Computed values

CaCoAs (space group #129) | r²SCAN | stiffness matrix element C11 141 GPa | stiffness matrix element C12 24.7 GPa | stiffness matrix element C13 41.4 GPa | stiffness matrix element C33 98.3 GPa | stiffness matrix element C44 49.2 GPa | stiffness matrix element C66 59.9 GPa
Ag3Sn (space group #194) | r²SCAN | electronic density of states N(EF) with SO coupling 0.27 per eV per atom
BaCu4As3 (space group #123) | r²SCAN | arsenic 4p occupation number per atom 4.3 | centroid of the occupied As 4p PDOS (EF = 0) -3.27 eV
SrBe3O4 (space group #190) | r²SCAN | strontium electric field gradient (Vzz) -3.64 ×10²¹ V/m² | quadrupole asymmetry parameter for strontium 0.00 | abs(CQ) for Sr 26.9 MHz | Sr NQR frequency ν_NQR (highest line) 4.48 MHz